## CrCoPt2 (I4/mmm)
SevenNet-0 (machine-learned potential) results
remark: not the ground state
VRH shear modulus G: 61.32 GPa
VRH Young's modulus: 165.5 GPa
elastic stiffness c11: 230.8 GPa
elastic stiffness c12: 171.3 GPa
elastic stiffness c13: 149.8 GPa
elastic stiffness c33: 246.3 GPa